DFT results

Crystal & Space group & Theory & Result \\
\hline
Mg$_{4}$RhPdSi$_{2}$ & P-6m2 & r²SCAN & interband contribution to ε$_{2}$ at 3 eV 12; interband contribution to ε$_{2}$ at 5 eV 7.0 \\
BaCaGe3 & Cmcm & r²SCAN & interband contribution to ε$_{2}$ at 3 eV 12; interband contribution to ε$_{2}$ at 5 eV 6.9 \\
Fe$_{3}$Si (triiron silicide) & Immm & r²SCAN & interband contribution to ε$_{2}$ at 3 eV 12; interband contribution to ε$_{2}$ at 5 eV 7.6 \\
WPd$_{12}$In$_{3}$ & P4/mmm & r²SCAN & interband contribution to ε$_{2}$ at 3 eV 15; interband contribution to ε$_{2}$ at 5 eV 5.9 \\
Pd3GeAs & Pmc21 & r²SCAN & interband contribution to ε$_{2}$ at 3 eV 14; interband contribution to ε$_{2}$ at 5 eV 6.5 \\
TiVCr & Imma & r²SCAN & interband contribution to ε$_{2}$ at 0.5 eV 67; interband contribution to ε$_{2}$ at 0.75 eV 59; interband contribution to ε$_{2}$ at 1 eV 46; interband contribution to ε$_{2}$ at 1.25 eV 35; interband contribution to ε$_{2}$ at 1.5 eV 40; interband contribution to ε$_{2}$ at 2 eV 40 \\
HfMo4 & C2/m & r²SCAN & interband contribution to ε$_{2}$ at 0.5 eV 101; interband contribution to ε$_{2}$ at 0.75 eV 58; interband contribution to ε$_{2}$ at 1 eV 47; interband contribution to ε$_{2}$ at 1.25 eV 44; interband contribution to ε$_{2}$ at 1.5 eV 34; interband contribution to ε$_{2}$ at 2 eV 28 \\
YCuSi & P6$_{3}$/mmc & r²SCAN & interband contribution to ε$_{2}$ at 3 eV 7.8; interband contribution to ε$_{2}$ at 5 eV 9.8 \\
ScZr$_{2}$Ru & Imm2 & r²SCAN & interband contribution to ε$_{2}$ at 0.5 eV 48; interband contribution to ε$_{2}$ at 0.75 eV 54; interband contribution to ε$_{2}$ at 1 eV 32; interband contribution to ε$_{2}$ at 1.25 eV 27; interband contribution to ε$_{2}$ at 1.5 eV 27; interband contribution to ε$_{2}$ at 2 eV 25 \\
ZrNb$_{5}$Mo$_{6}$ & Immm & r²SCAN & interband contribution to ε$_{2}$ at 0.5 eV 69; interband contribution to ε$_{2}$ at 0.75 eV 40; interband contribution to ε$_{2}$ at 1 eV 31; interband contribution to ε$_{2}$ at 1.25 eV 29; interband contribution to ε$_{2}$ at 1.5 eV 19; interband contribution to ε$_{2}$ at 2 eV 20 \\
Dy$_{2}$Pd$_{2}$Cd & P4/mbm & r²SCAN & interband contribution to ε$_{2}$ at 0.5 eV 92; interband contribution to ε$_{2}$ at 0.75 eV 61; interband contribution to ε$_{2}$ at 1 eV 37; interband contribution to ε$_{2}$ at 1.25 eV 22; interband contribution to ε$_{2}$ at 1.5 eV 19; interband contribution to ε$_{2}$ at 2 eV 11 \\
Sc$_{8}$CSe$_{4}$S$_{3}$ & R-3m & r²SCAN & interband contribution to ε$_{2}$ at 3 eV 4.6; interband contribution to ε$_{2}$ at 5 eV 8.5 \\
CuSnOS & P4/nmm & r2SCAN+rVV10 & interband contribution to ε$_{2}$ at 0.5 eV 5.7; interband contribution to ε$_{2}$ at 0.75 eV 6.7; interband contribution to ε$_{2}$ at 1 eV 5.1; interband contribution to ε$_{2}$ at 1.25 eV 2.9; interband contribution to ε$_{2}$ at 1.5 eV 3.4; interband contribution to ε$_{2}$ at 2 eV 1.4 \\
Mg$_{3}$Ag$_{2}$Zn & Cmmm & r²SCAN & interband contribution to ε$_{2}$ at 3 eV 3.6; interband contribution to ε$_{2}$ at 5 eV 1.9 \\
VMo2Cr & P4/mmm & r²SCAN & interband contribution to ε$_{2}$ at 3 eV 25; interband contribution to ε$_{2}$ at 5 eV 16 \\
Y$_{10}$Si$_{3}$Sb$_{3}$ & P-62m & r²SCAN & interband contribution to ε$_{2}$ at 0.5 eV 36; interband contribution to ε$_{2}$ at 0.75 eV 24; interband contribution to ε$_{2}$ at 1 eV 15; interband contribution to ε$_{2}$ at 1.25 eV 11; interband contribution to ε$_{2}$ at 1.5 eV 17; interband contribution to ε$_{2}$ at 2 eV 15 \\